Simulation summary

Calculations on Ba₆AuInN₂ (space group #11) with r²SCAN yield a calculated band gap of 0.00 eV.
Calculations on magnesium tetrahydridoborate (space group #119) with evGW0 yield a calculated band gap of 10.83 eV.
With HSE06, we obtain for rubidium lead trifluoride (space group #160) a calculated band gap of 4.72 eV.
Calculations on Ba2H2ICl (space group P4mm) with r2SCAN+rVV10 yield a calculated band gap of 3.59 eV.
With HSE06, we obtain for NbOCl2 (space group C2) a calculated band gap of 1.82 eV.
With r²SCAN, we obtain for SrPtIn2 (space group Cmcm) a calculated band gap of 0.00 eV.
Calculations on Rb₂GeS₃ (space group #12) with HSE06 yield a calculated band gap of 3.39 eV.
With GW (G₀W₀@r2SCAN), we obtain for AgBiTi₂O₆ (space group #8) (start: r²SCAN) a calculated band gap of 3.47 eV.
Calculations on NaSbP2S6 (space group P21) with HSE06 yield a calculated band gap of 2.97 eV.
Calculations on terbium(III) hydride (space group #225) with HSE06 (remark: 4f levels left out) yield a calculated band gap of 0.00 eV.
Calculations on Al₄Si₉P₃ (space group #115) with GGA-PBEsol yield a calculated band gap of 0.00 eV.
With HSE06, we obtain for W2B2O9 (space group Cmm2) a calculated band gap of 3.97 eV.
With HSE06, we obtain for spinel-type lithium orthomolybdate a calculated band gap of 5.47 eV.
With vdW-DF3-opt2, we obtain for Zn₂PtTe₂I₄ (space group #164) a calculated band gap of 0.24 eV.
Calculations on lead dithiocyanate (space group #15) with HSE06 yield a calculated band gap of 3.41 eV.
With r²SCAN, we obtain for NbNi₄Ga₄ (space group #194) a calculated band gap of 0.00 eV.